Task: estimate the r²SCAN+rVV10 result for a shorted KNbO3-based FeCAP (P4mm phase, (001) orientation) with Au(001) electrodes (17 cation planes thick, ending in KO, fcc Au strained to fit the film, abrupt single-domain model, at the interface that the polarization points toward) (remark: not checked against measurements).
Answer: out-of-plane separation Δz between the film's outermost cations and the electrode's terminating plane 2.78 Å, first-layer buckling of the electrode 0.38 Å, net charge of the nearer electrode half by Bader partitioning, normalised to interface area 0.40 e/nm², average Bader charge per O atom in the film's outermost O layer -1.14 e and Δz_max of the film's O beyond its outermost cations 0.08 Å

Q: What does a collision-limit estimate on CCSD(T)//PBE0-D3(BJ) give for the gas-phase reaction MoCl5(AsH3) → MoCl5 + AsH3 (remark: not checked against measurements)?
A: The maximum possible log10 k∞ at 200 °C, k∞ in s⁻¹ is 11.3, the maximum possible log10 k∞ at 300 °C, k∞ in s⁻¹ is 12.2 and the maximum possible log10 k∞ at 400 °C, k∞ in s⁻¹ is 12.8.